Simulation summary

Q: What does r2SCAN+rVV10 give for the layered hexagonal polymorph of Al0.75Sc0.25N (kept unbuckled) containing 2.08% silicon in its cation sublattice and 2.08% carbon in its anion sublattice (fully relaxed, single Al35Sc12SiCN47 SQS)?
A: The mean Bader charge of Al is 2.51 e, the mean Bader charge of Sc is 1.88 e, the mean Bader charge of Si is 3.09 e, the mean Bader charge of N is -2.35 e and the mean Bader charge of C is -3.12 e.

Task: estimate the r2SCAN+rVV10 result for an F atom (in C5HF6O2; bonded to C; one of 6 alike) of reacted hexafluoroacetylacetone (enol) (split into C5HF6O2 (on Zn) and H (on O)) on bare (10-10) facet of hexagonal wurtzite ZnO (adsorbed at a surface density of 0.75 × 10¹⁴ per cm²) (remark: other products may be lower).
Answer: bond length F-C 1.35 Å and height above the adsorbate-free surface's top heavy atom 2.6 Å